Computed values

[r2SCAN on HSE06 geometries] m-zirconia, Hf_{Zr}-Ga_{Zr} complex, charge 0, spin 1/2, about C1 symmetry, nucleus: Zr with 7 O at 2.03 to 2.28 Å, 2.28 Å from the atom with the most spin (remark: a lower, rearranged state exists; the isotropic part lacks core polarization; in a test radical the isotropic part was over 25% off the all-electron value): axial hyperfine parameter b of ⁹¹Zr (defined by A∥ = a + 2b) = 0.61 MHz
[DD-PBE0 on HSE06 geometries] ordered Hf0.5Zr0.5O2 (space group Pc), H_{i}-Y_{Zr} complex, polar orthorhombic phase, Hf and Zr in alternate (001) planes, charge +1, spin 1/2, about C1 symmetry, nucleus: Zr with 7 O at 2.07 to 2.20 Å and 1 H at 2.43 Å, 3.2 Å from the atom with the most spin (remark: a lower, rearranged state exists; the isotropic part lacks core polarization): axial hyperfine parameter b of ⁹¹Zr (defined by A∥ = a + 2b) = -0.20 MHz